{"formula": "bilayer PtS2 in antiparallel alignment as it slides from the AbC AcB to the AbC BaC configuration", "case": "sites lettered from the bottom, anions in capitals", "xc": "optB86b-vdW", "remark": "the same calculation in r2SCAN+rVV10 missed its lab check; sensitive to the choice of valence shells", "width of a shear domain wall (Frenkel-Kontorova model) [nm]": 3.00}
{"formula": "antiparallel-stacked HfS2 bilayer in the AbC AcB configuration", "case": "at +2% biaxial strain, sites lettered from the bottom, anions in capitals", "xc": "DFT-LDA", "remark": "not checked against measurements", "valence band maximum relative to the vacuum above [eV]": -6.496, "conduction band minimum relative to the vacuum above [eV]": -5.364}
{"formula": "clean W(110) surface", "case": "reaction [C4H12NSi]* + HfCp(NMe2)3 → NMe2* + [C4H12NSi]Hf(C5H5)(NMe2)2* (HfCp(NMe2)3 = (cyclopentadienyl)tris(dimethylamido)hafnium) at a full inhibitor layer of bis(dimethylamino)dimethylsilane (bound by SiMe2(NMe2)2 → SiC4H12N* + C2H6N*; 1.3 per nm²), 1.48 nm² cell, gas at 10 Pa", "xc": "transition-state theory on optB88-vdW//r2SCAN+rVV10", "remark": "not checked against measurements; from a constrained structure, not a true saddle; the final products' energy is unknown; with estimated vibrations", "log10 of the net rate per site in s⁻¹, ignoring competing reactions (150 °C)": -44.7, "log10 of the net rate per site in s⁻¹, ignoring competing reactions (250 °C)": -37.5, "log10 of the net rate per site in s⁻¹, ignoring competing reactions (350 °C)": -32.6}
{"formula": "amorphous InZnO_x (In/Zn = 1/2)", "case": "In atom (bonded to 6 O; to 5 O without the defect; 2.41 Å from the defect) at interstitial H (charge +1; as a hydroxyl; nearest metals Zn at 2.3 Å, Zn at 2.4 Å, In at 2.4 Å, Zn at 2.4 Å and In at 2.8 Å)", "xc": "LAK on r2SCAN geometries", "remark": "such values missed their lab check, which had only other elements; a learned potential made the glass", "quadrupole coupling C_Q of ¹¹⁵In [MHz]": 175}
{"formula": "MoO adsorbed on Mo(110) precovered with 10.7 O per nm²", "case": "1.12 nm² cell", "xc": "optB88-vdW//rev-vdW-DF2", "remark": "the same calculation in rev-vdW-DF2 missed its lab check on clean surfaces; the layer rearranges into a higher form than its reference, and a lower one may exist; an adsorbed state may be short-lived; the layer has a lower arrangement that the search missed", "formation energy (against Mo(s), H2O(g) and H2(g)) [eV]": 0.64, "change in adsorption energy from the clean surface (positive if weaker) [eV]": 1.04}
{"formula": "GaInO4Zn", "sg": "P2/m, #10", "case": "Vac_O–Vac_Zn, Ga and Zn ordered in rows, charge 0, on the O site with 2 Ga at 1.88 to 2.15 Å and 2 Zn at 1.97 Å, atom: O with 2 Ga at 1.88 to 1.95 Å and 2 Zn at 2.12 to 2.15 Å, 2.3 Å from the defect", "xc": "PBEsol ΔSCF on r2SCAN geometries", "remark": "such values missed their lab check", "core-level O 1s binding-energy shift (relative to the same site in the perfect crystal) [eV]": 0.82, "core-level O 1s binding-energy shift (relative to the mean over O's sites in the perfect crystal) [eV]": 0.91}
{"formula": "polar orthorhombic (Pca2_1) HfO2, Y on 3.12% of cation sites, Gd on 3.12% of cation sites, compensating O vacancies on 1.56% of O sites", "case": "stress-free, one quasi-random Hf30YGdO63 cell", "xc": "r2SCAN+rVV10", "mean static permittivity (at fixed strain)": 21.1, "static permittivity along the long axis a (at fixed strain)": 18.8, "static permittivity along b (at fixed strain)": 22.4, "static permittivity along the polar axis c (at fixed strain)": 22.2}
{"formula": "F⁻-mediated splitting of Si(CH3)2(NH2)-NHSiH3 (SiCN model cluster) at its Si–N bond under aqueous conditions", "case": "3 further explicit waters, etchant at 1 mol/L, associative path", "xc": "ωB97M-V/C-PCM//B3LYP-D4", "remark": "this method missed its lab check; the change with temperature is unreliable; ωB97M-V's Si-N barriers are far below those from measured etch rates", "log10 of the Eyring rate per bond in s⁻¹ (80 °C, 1 mol/L of etchant)": -3.6}